DFT results

compound, symmetry, theory, result, observed
SnCo₂Dy₆, Immm, r²SCAN+rVV10, bulk modulus B 58 GPa, -
WHgO₄, C2/c, r²SCAN+rVV10, density ρ 9.31 g/cm³; formation energy with respect to competing phases -35 meV per atom; cohesive energy E_c 5.16 eV/atom, density 9.212 g/cm³ (monoclinic)
Sn2SeS, Pmc21, DD-r²SCANH with spin-orbit coupling, calculated band gap 0.95 eV, -
In₅Co₂Hf₄, P2/m, r2SCAN, magnetic moment per atom 0.00 Bohr magnetons per atom, -